First-principles data

GGA-PBEsol predicts that cubic Ba₂ZrTiO₆ (space group Fm3̄m) has a wavenumber of the lowest-lying optical phonon at the Brillouin zone centre (negative if imaginary) of 107.2 cm⁻¹. MACE-MPA-0 (machine-learned potential) predicts that trigonal CuCdAlO₃ (space group P3m1) has a wavenumber of the lowest-lying optical phonon at the Brillouin zone centre (negative if imaginary) of -95.10 cm⁻¹. Tersoff (force field) gives GeSi3 (space group P2/m) a wavenumber of the lowest-lying optical phonon at the Brillouin zone centre (negative if imaginary) of 133.5 cm⁻¹. GFN1-xTB (tight binding) gives Ti4MoN3 (space group P63/mmc) a wavenumber of the lowest-lying optical phonon at the Brillouin zone centre (negative if imaginary) of 40.49 cm⁻¹.